First-principles data

[r2SCAN] KSrB₁₂ (space group Fm3̄m): formation energy = -0.3 eV atom⁻¹
[r2SCAN] Y₂Zn₃Si (space group Pmc2₁): formation energy = -0.6 eV atom⁻¹
[r2SCAN] Hf₂AuZn (space group P4/mmm): formation energy = -0.3 eV atom⁻¹
[r2SCAN] CaRhSi (space group P2₁/c): formation energy = -0.9 eV atom⁻¹
[r2SCAN+rVV10] K2Mg3SiAs4 (space group C222): formation energy = -0.7 eV atom⁻¹
[r2SCAN] Y₃Fe₂Ni₇ (space group R3̄m): formation energy = -0.3 eV atom⁻¹
[r2SCAN] SrRhGa₄Ge₂ (space group P4/mmm): formation energy = -0.5 eV atom⁻¹
[r2SCAN] Y₂TiPd₃Ga₄ (space group P4̄m2): formation energy = -0.7 eV atom⁻¹
[r2SCAN] Ba9Al4 (space group I4/m): formation energy = -0.1 eV atom⁻¹
[r2SCAN] ordered YCu₂Ge₁.₅Si₀.₅ (space group P4̄m2): formation energy = -0.5 eV atom⁻¹
[r2SCAN] Na5TlF6 (space group C2/m): formation energy = -2.7 eV atom⁻¹
[r2SCAN+rVV10] NaUBr₆ (space group C2/c): formation energy = -1.5 eV atom⁻¹
[r2SCAN+rVV10] Ca₂CeCl₈ (space group C2/m): formation energy = -2.5 eV atom⁻¹
[r2SCAN] Ca₃Mg₂Pd₄ (space group C2/m): formation energy = -0.6 eV atom⁻¹
[r2SCAN] NbV₃Ga₂ (space group C2/m): formation energy = -0.2 eV atom⁻¹
[r2SCAN] Y₂Pt₂Zn (space group Immm): formation energy = -1.1 eV atom⁻¹
[r2SCAN] ordered Ag₂In₀.₅Ga₀.₅ (space group Cmcm): formation energy = 0.0 eV atom⁻¹
[r2SCAN] La₆Mg₂₃S (space group Fm3̄m): formation energy = -0.3 eV atom⁻¹
[r2SCAN] ordered CoIn₀.₂Ga₀.₈ (space group P4/mmm): formation energy = -0.1 eV atom⁻¹
[r2SCAN] Ir₅Pt (space group Cmmm): formation energy = 0.0 eV atom⁻¹
[r2SCAN+U] AgMgNiCl₆ (space group C2/c): formation energy = -1.2 eV atom⁻¹
[r2SCAN] Na₁₄Ba₁₄CaN₆ (space group Fm3̄m): formation energy = -0.4 eV atom⁻¹
[r2SCAN] La₄Ni₃Au (space group Pmm2): formation energy = -0.4 eV atom⁻¹
[r2SCAN] Sr₂Pt₃AuAl₄ (space group P4̄m2): formation energy = -1.0 eV atom⁻¹
[r2SCAN] Hf₆CoTe₂ (space group P6̄2m): formation energy = -0.5 eV atom⁻¹
[r2SCAN+U] TbMnO₄ (space group I4₁/amd): formation energy = -2.5 eV atom⁻¹
[r2SCAN+rVV10] Pb3Se2Cl2 (space group C2/m): formation energy = -0.9 eV atom⁻¹
[r2SCAN] Sr3Cu2O4F2 (space group I4/mmm): formation energy = -2.5 eV atom⁻¹
[r2SCAN] WAlB₄ (space group Immm): formation energy = -0.1 eV atom⁻¹
[r2SCAN+rVV10] C₁₀H₁₀Ag₃N₃O₁₂S₂ (space group Pc): formation energy = -0.5 eV atom⁻¹
[r2SCAN] TiFeGe (space group Amm2): formation energy = -0.5 eV atom⁻¹
[r2SCAN] LaMgCu4Al2 (space group R-3m): formation energy = -0.2 eV atom⁻¹